| crystal | system | method | remark | avg. cation Bader charge, cation layer no. 1 from positive polar face [e] | avg. cation Bader charge, cation layer no. 2 from positive polar face [e] | avg. cation Bader charge, cation layer no. 3 from positive polar face [e] | avg. cation Bader charge, cation layer no. 4 from positive polar face [e] | avg. cation Bader charge, cation layer no. 5 from positive polar face [e] | avg. cation Bader charge, cation layer no. 6 from positive polar face [e] |
|---|---|---|---|---|---|---|---|---|---|
| unsupported 10-cation-layer (111) slab cleaved from ferroelectric o-ZrO2 (Pca21) | polar axis along c, 4 H2O adsorbed on each surface and 1 H⁺ transferred from the positive to the negative surface per 46 Å² cell | r2SCAN+rVV10 | not checked against measurements | 2.68 | 2.68 | 2.68 | 2.68 | 2.68 | 2.68 |
| unsupported 8-cation-layer (101) slab cleaved from ferroelectric o-HfO2 (Pca21) | polar axis along c, 4 H2O adsorbed on each surface per 36 Å² cell | r2SCAN+rVV10 | not checked against measurements; it may have no barrier to the lower form; only metastable | 2.67 | 2.66 | 2.66 | 2.66 | 2.67 | 2.66 |